Formula & Space group & Case & Method & Remark & Result \\
\hline
rhombohedral HfMgN2 & R-3m & - & GGA-PBEsol & - & calculated smallest direct gap 2.284 eV \\
LaPtGa2 & Cmcm & (100) surface, 8.7 Å film & r2SCAN+SOC & - & density of states within about 0.2 eV of the Fermi level 0.613 states/eV per atom \\
monoclinic MnMg5S6 & C2/m & neutral F interstitial (F_i), supercell of 36 atoms & HSEsol & - & calculated widest gap near the Fermi level 1.691 eV; calculated gap between filled and empty levels 1.128 eV; net spin moment of the cell 14 μB; largest spin moment on one atom 4.549 μB \\
hexagonal InHf3N2 & P6_3/mmc & - & AM05 & - & density of states within about 0.4 eV of the Fermi level 0.445 states/eV per atom \\
monoclinic Bi3Sb5P6Se2 & Cm & - & OFR2 & - & density of states within about 0.4 eV of the Fermi level 0.353 states/eV per atom \\
triclinic CrSr2BaF8 & P-1 & (110) surface plane, film thickness 10.6 Å & r2SCAN+rVV10 & - & largest spin moment on one atom 3.274 μB \\
Ta4V5WC5 & P3m1 & Zr substituting for Ta (site 2 of 4), 8.33% Zr & WC & - & density of states within about 0.4 eV of the Fermi level 0.503 states/eV per atom \\
rhombohedral Ga7Te10 & R32 & Mo atom occupying a Te lattice site (MoTe) (site 2 of 5), substituted fraction x = 1/20 & r²SCAN & - & lattice constant a 14.38 Å; lattice constant c 18.02 Å; mean distance from the doped site to its 2 nearest neighbours 2.666 Å; change in volume per atom -2.445 % \\
cubic FeSi & Pm-3m & - & r2SCAN+rVV10 & doubtful: the average over energy may be far from the value at the Fermi level itself, and can even change the other way & density of states within about 0.4 eV of the Fermi level 0.458 states/eV per atom \\
orthorhombic Y2Mg & Cmcm & (001) surface plane, film thickness 13.5 Å & SG4 & doubtful: it includes the strain energy of another functional's geometry & surface energy 1.07 J/m2 \\
hexagonal NaO & P-6m2 & - & r2SCAN50 & - & calculated band gap 7.25 eV \\
tetragonal CoTaZrSi2 & I-4m2 & Pt atom occupying a Co lattice site (PtCo), substituted fraction x = 1/5 & GGA-PBEsol & - & substitution energy -0.31 eV \\
rhombohedral Al2Ta2Ti3C3 & R-3m & - & r2SCAN+SOC & - & density of states within about 0.4 eV of the Fermi level 0.291 states/eV per atom \\
Ta2TiSi2C5 & P3m1 & N substituting for C (next to 4 Si), 1 in 15 & r²SCAN & - & lattice constant a 3.218 Å; lattice constant c 13.69 Å; mean distance from the doped site to its 4 nearest neighbours 1.966 Å; change in volume per atom -0.806 % \\
tetragonal Pt14HfMg & P4/mmm & neutral vacant Pt site (VPt) (site 4 of 5), 32-atom simulation cell, with respect to the elemental phases & HSE & doubtful: it includes the strain energy of another functional's geometry & formation energy 1.40 eV \\
tetragonal VTlK2Se4 & I-42m & (100) surface plane, film thickness 7.8 Å & r²SCAN & - & electron affinity 4.07 eV \\
hexagonal Co3Ru & P-6m2 & - & GGA-PBEsol & - & density of states within about 0.2 eV of the Fermi level 1.024 states/eV per atom; mean Fermi velocity 3.362 10⁵ m/s; spin polarisation near the Fermi level -18.65 %; largest spin moment on one atom 1.659 μB \\
monoclinic Sn2NiCu2Au & C2/m & (100) surface plane, film thickness 13.0 Å & r²SCAN & - & calculated band gap 0.00 eV \\
triclinic AlGaZnSe3Te & P1 & neutral vacant Se site (VSe) (site 1 of 3), 35-atom simulation cell, with respect to the elemental phases & GGA-PBEsol & - & formation energy 2.73 eV \\
Ca5Ga2N4 & Cmce & - & HSE & - & calculated band gap 0.00 eV \\
Cd3HgSSe3 & Amm2 & - & r²SCAN & - & mean electron effective mass 0.06 m_e \\
monoclinic Na3Fr2Br5 & C2/m & - & PET-MAD-S 1.6 (machine-learned potential) & - & volume 36.2 Å³/atom \\
tetragonal NiHfSi2 & P4/nmm & (100) surface plane, film thickness 14.6 Å & r²SCAN & - & density of states within about 0.2 eV of the Fermi level 0.529 states/eV per atom \\
rhombohedral Cu3Ni2Ru2 & R3m & (11-20) surface plane, film thickness 6.4 Å & AM05 & doubtful: the smearing may have much effect on the result & net magnetic moment 0.07 μB/atom \\